Task: estimate the DFT (r2SCAN) result for Ba2Be2HfO6 (space group R-3m).
Answer: distance to the next valence band 0.26 eV

Task: estimate the DFT (r2SCAN) result for Zr3Pd2PtGa3 (space group P-6).
Answer: mean Bader charge (Zr) 1.69 e, mean Bader charge (Pd) -1.37 e, mean Bader charge (Pt) -1.97 e and mean Bader charge (Ga) -0.12 e

Q: What does r2SCAN+rVV10 give for SnIrSe4 (space group C2/m)?
A: The colour CIELAB (L*) is 66, the colour CIELAB (a*) is -3, the colour CIELAB (b*) is -6 and the colour CIELAB (C*) is 6.

Task: estimate the DFT (r2SCAN) result for KNa3TcO5 (space group C2/m).
Answer: mean spins with what they induce (Tc) 1 μB

Task: estimate the r2SCAN+rVV10 result for In2SiF8 (space group C2/m).
Answer: gap slope with pressure 15.6 meV/GPa, calculated gap slope with log volume -0.71 eV, calculated least direct gap slope with log volume -1.53 eV and hydrostatic bulk modulus 45.9 GPa

Q: What does r2SCAN+U give for double perovskite Ba2MnMoO6 (space group Fm-3m)?
A: The gap slope with pressure is -50.3 meV/GPa, the calculated gap slope with log volume is 6.71 eV, the calculated least direct gap slope with log volume is 6.71 eV, the log moment slope with log volume is 0.13 and the hydrostatic bulk modulus is 133 GPa.

Task: estimate the DFT (r2SCAN) result for Cr2AlB2 (space group P4/mbm).
Answer: mean Bader charge (Cr) 0.44 e, mean Bader charge (Al) 2.14 e and mean Bader charge (B) -1.51 e

Q: What does DFT (r2SCAN) give for Fe5Co2 (space group P-1)?
A: The states at the Fermi level per eV per atom of its element (Fe 3d) is 0.31 and the states at the Fermi level per eV per atom of its element (Co 3d) is 0.25.